Heusler Ru2MnGe / revPBE / heat of formation -0.26 eV/atom